Ba2HfPbO6 (P4/mmm), at 8 GPa
functional: GGA-PBEsol
calculated E_g^dir: 1.319 eV

Bi2TeSe (P3m1), +2% (0001) biaxial strain, out-of-plane dimension fixed
functional: DFT-LDA
remark: doubtful: the gap is so narrow that the bands may be crossed or inverted
calculated E_g^dir: 0.155 eV

ScZnInO4 (R3m), uniaxial strain ∥ [11-20]: -1.6%
functional: PBE0
calculated E_g^dir: 4.197 eV

zinc-blende SiGe
functional: HSE
calculated E_g^dir: 2.310 eV

HfGe (F-43m)
functional: r²SCAN
calculated E_g^dir: 0.431 eV

HfSiO4 (Cmmm)
functional: BLYP
calculated E_g^dir: 1.760 eV

Zn3InAlO6 (R3m), ε_biax = +2% in the (0001) plane
functional: GGA-PBE
calculated E_g^dir: 1.271 eV

Mg2CdZn3O6 (Cm)
functional: PBE0@PBE
calculated E_g^dir: 3.584 eV

SrSiS2F2 (Pmn21)
functional: HSE06@PBE
calculated E_g^dir: 3.869 eV

HfTiO4 (I-4m2), pressure: 20 GPa
functional: vdW-DF-cx
calculated E_g^dir: 2.688 eV

InGa2P3 (Cm), uniaxial strain ∥ [100]: +1.5%
functional: HSE06@PBE
calculated E_g^dir: 1.914 eV

Na2Te3 (Cmce)
functional: r2SCANh
calculated E_g^dir: 1.227 eV

CuAu-ordered InGaP2 (P-4m2)
functional: HSE06@PBE
calculated E_g^dir: 1.483 eV
measured: Ga0.5In0.5P (alloy, F-43m): band gap = 1.98 eV

CsGeI3 (P4/mbm)
functional: GGA-PBEsol
calculated E_g^dir: 0.304 eV
measured: CsGeI3 (R3m): band gap = 1.63 eV

MgCdWGeO6 (R3)
functional: GGA-PBEsol
calculated E_g^dir: 1.724 eV

Pb3HfSn2O9 (Cmmm)
functional: mBJ
calculated E_g^dir: 3.764 eV